Y at an Nb site in a-NbN, mean over sites; RPBE on r2SCAN geometries (remark: not checked against measurements; a learned potential made the glass; sites were chosen for an easy hop of the host's atom); binding energy with an adjacent niobium vacancy, positive when binding is favorable 0.40 eV; Em into a neighbouring V_Nb 0.58 eV; vacancy-mechanism activation energy referenced to Nb self-diffusion, ΔEm − Eb with Eb positive for attraction -1.26 eV
Sn at an Nb site in a-Ni60Nb40, mean over sites; PBEsol on r2SCAN geometries (remark: not checked against measurements; a learned potential made the glass; only 1 site gave a value; sites were chosen for an easy hop of the host's atom); binding energy with an adjacent niobium vacancy, positive when binding is favorable -0.03 eV